With r2SCAN+D3(BJ)-ATM, we obtain for YInV$_{2}$O$_{8}$ [I$\bar{4}$, tetragonal] a lowest optical phonon at the zone centre (negative if imaginary) of 136.1 cm⁻¹, a mean electronic relative permittivity of 4.968, a long-wavelength refractive index (mean over directions) of 2.229 and a birefringence (extraordinary less ordinary index) of -0.113. Calculations on K$_{2}$GeH$_{6}$ [Fm$\bar{3}$m, cubic] (on the lattice of K2SiH6) with MACE-MPA-0 (machine-learned potential) yield a lowest optical phonon at the zone centre (negative if imaginary) of 109.2 cm⁻¹. Calculations on NbZrCN [R3m, rhombohedral] with DFT-PBEsol yield a lowest optical phonon at the zone centre (negative if imaginary) of 158.5 cm⁻¹. With DFT-r2SCAN, we obtain for Sc$_{6}$CoO$_{12}$ [R$\bar{3}$, rhombohedral] a lowest optical phonon at the zone centre (negative if imaginary) of 41.36 cm⁻¹. With PBEsol+D4, we obtain for Li$_{6}$OTe$_{2}$ [P$\bar{3}$m1, trigonal] a lowest optical phonon at the zone centre (negative if imaginary) of 94.05 cm⁻¹, a mean electronic relative permittivity of 6.095, a long-wavelength refractive index (mean over directions) of 2.469 and a birefringence (extraordinary less ordinary index) of 0.095. Calculations on GeSe$_{2}$ [R$\bar{3}$m, rhombohedral] (on the lattice of HfSe2) with HSE06+D3(BJ) yield a lowest optical phonon at the zone centre (negative if imaginary) of 96.48 cm⁻¹. With DFT-PBEsol, we obtain for VCo$_{2}$Zn [P4/mmm, tetragonal] (+1.5% shear strain between [110] and [001]) a lowest optical phonon at the zone centre (negative if imaginary) of 177.9 cm⁻¹. With DFT-PBEsol, we obtain for Al2AsSb [P-4m2] (+2.4% biaxial strain in the (001) plane, other dimensions held) a lowest optical phonon at the zone centre (negative if imaginary) of 80.11 cm⁻¹. Calculations on Al$_{5}$Sb$_{3}$As$_{2}$ [Cm, monoclinic] with DFT-PBEsol yield a lowest optical phonon at the zone centre (negative if imaginary) of 56.32 cm⁻¹. With DFT-PBEsol, we obtain for VSe [P6$_{3}$/mmc, hexagonal] (+2% uniaxial strain along [0001]) (remark: not the ground state) a lowest optical phonon at the zone centre (negative if imaginary) of 146.2 cm⁻¹. Calculations on BePbS2 [C2/m] with DFT-PBEsol yield a lowest optical phonon at the zone centre (negative if imaginary) of -249.9 cm⁻¹. With DFT-PBEsol, we obtain for Li2CdSiSe4 [I-42m] a lowest optical phonon at the zone centre (negative if imaginary) of 52.07 cm⁻¹, a mean electronic relative permittivity of 5.874 and a long-wavelength refractive index (mean over directions) of 2.424.